Crystal & Space group & Case & Method & Remark & Average DOS within approximately ±0.2 eV of the Fermi level [states/eV per atom] \\
\hline
(101̄0)-oriented AuCuSn₂ surface & No. 164 & 3.7 Å slab & PBEsol & doubtful & 0.541 \\